| compound | space group | system | method | remark | result |
|---|---|---|---|---|---|
| wurtzite BeO | P63mc | interstitial Mg | DFT (r2SCAN) | may be far off, from a poor partition | Bader charge of the Mg atom (defect charge +2) 1.72 e |
| clean MgO(100) slab | - | top Mg atom (originally bonded to 5 O) carrying 1 CF3COO (the surface has 1 H on its O atoms), 1.41 nm² cell | r2SCAN+rVV10 | - | Bader charge of the Mg atom 1.75 e; total Bader charge of the ligands -0.98 e; outward displacement of the Mg atom 0.12 Å; length of the Mg atom's shortest bond to the surface 2.01 Å; number of the Mg atom's remaining bonds to the surface 5 |
| monoclinic ScAl₇N₈ | Cm, monoclinic | Mg_Al defect, an ordered alloy, on the 2a site with 4 N neighbours at a mean 1.91 Å | DFT (r2SCAN) | - | Bader charge of the Mg atom (defect charge -1) 1.69 e |
| magnesium atom replacing molybdenum in a free-standing 2H-MoS₂ monolayer | - | - | hybrid DFT (HSE06) | such sites, shapes and spins missed their lab check | Bader charge of the Mg atom (charge -1) 1.68 e; distance from the Mg atom to its nearest neighbour, S (charge -2) 2.49 Å; Bader charge of the Mg atom (charge -2) 1.68 e |
| AlSb | - | Mgᵢ defect | r2SCAN+rVV10 | - | Bader charge of the Mg atom (defect charge +2) 1.62 e |
| rhombohedral YOF | R-3m | interstitial Mg | DFT (r2SCAN) | this charge state isn't settled; may be far off, from a poor partition | Bader charge of the Mg atom (defect charge +2) 1.76 e; Bader charge of the Mg atom (defect charge 0) 1.76 e |
| LiNbO3-type LiTaO₃ | - | Mg_Li defect | DFT (r2SCAN) | - | Bader charge of the Mg atom (defect charge +1) 1.76 e |
| MgCl₂(101̄4) facet | - | top Mg atom (originally bonded to 5 Cl) carrying 2 Br (the surface has 2 Cl fewer), 1.56 nm² cell | r2SCAN+rVV10 | - | Bader charge of the Mg atom 1.72 e; total Bader charge of the ligands -1.67 e; outward displacement of the Mg atom 0.05 Å; length of the Mg atom's shortest bond to the surface 2.45 Å; number of the Mg atom's remaining bonds to the surface 3 |
| anatase TiO2 | I41/amd | interstitial Mg | DFT (r2SCAN) | - | Bader charge of the Mg atom (defect charge +2) 1.74 e |
| α-Si3N4 | P31c | interstitial Mg | DFT (r2SCAN) | - | Bader charge of the Mg atom (defect charge +2) 1.75 e; Bader charge of the Mg atom (defect charge 0) 1.73 e |
| orthorhombic GeSe | - | Mg_Ge defect | r2SCAN+rVV10 | - | Bader charge of the Mg atom (defect charge 0) 1.65 e; Bader charge of the Mg atom (defect charge -2) 1.60 e |
| β-MoSi₂ | P6₂22, hexagonal | Mgᵢ defect | DFT (r2SCAN) | the guest may have taken a host atom's site; this charge state isn't settled; may be far off, from a poor partition | Bader charge of the Mg atom (defect charge 0) 1.57 e |
| cristobalite-like GeSe₂ | I4̄2d, tetragonal | Mgᵢ defect | r2SCAN+rVV10 | - | Bader charge of the Mg atom (defect charge +2) 1.65 e; Bader charge of the Mg atom (defect charge 0) 1.65 e |
| hafnon (HfSiO₄) | - | Mgᵢ defect | DFT (r2SCAN) | - | Bader charge of the Mg atom (defect charge +2) 1.73 e; Bader charge of the Mg atom (defect charge 0) 1.74 e |
| 2H-MoSe₂ | - | Mgᵢ defect | r2SCAN+rVV10 | - | Bader charge of the Mg atom (defect charge +2) 1.67 e; Bader charge of the Mg atom (defect charge +1) 1.64 e; Bader charge of the Mg atom (defect charge 0) 1.60 e |
| Si | - | Mgᵢ defect | DFT (r2SCAN) | may be far off, from a poor partition | Bader charge of the Mg atom (defect charge +2) 1.64 e |
| beta-SiC | - | Mgᵢ defect | DFT (r2SCAN) | - | Bader charge of the Mg atom (defect charge +2) 1.63 e |
| cubic AlP | - | Mg_Al defect | DFT (r2SCAN) | - | Bader charge of the Mg atom (defect charge -1) 1.61 e |
| rutile SnO2 | P42/mnm | interstitial Mg | DFT (r2SCAN) | - | Bader charge of the Mg atom (defect charge +2) 1.73 e |
| tetragonal Al₂SbAs | P4̄m2, tetragonal | Mgᵢ defect, an ordered alloy | r2SCAN+rVV10 | - | Bader charge of the Mg atom (defect charge +2) 1.64 e; Bader charge of the Mg atom (defect charge +1) 1.59 e |
| InSb | - | Mg_In defect | r2SCAN+rVV10 | - | Bader charge of the Mg atom (defect charge -1) 1.54 e |
| bixbyite Y₂O₃ | - | Mgᵢ defect | DFT (r2SCAN) | this charge state isn't settled | Bader charge of the Mg atom (defect charge +2) 1.70 e; Bader charge of the Mg atom (defect charge 0) 1.70 e |
| zinc-blende GaSb | F-43m | Mg on Ga's site | r2SCAN+rVV10 | - | Bader charge of the Mg atom (defect charge -1) 1.54 e |
| InN | - | Mg_In defect | DFT (r2SCAN) | - | Bader charge of the Mg atom (defect charge -1) 1.70 e |
| ZnSe | - | Mg_Zn defect | DFT (r2SCAN) | - | Bader charge of the Mg atom (defect charge 0) 1.64 e |
| MgF₂(110) facet | - | top Mg atom (originally bonded to 5 F) carrying 1 NH3, 1.58 nm² cell | r2SCAN+rVV10 | - | Bader charge of the Mg atom 1.79 e; total Bader charge of the ligands 0.04 e; outward displacement of the Mg atom 0.15 Å; length of the Mg atom's shortest bond to the surface 2.00 Å; number of the Mg atom's remaining bonds to the surface 5 |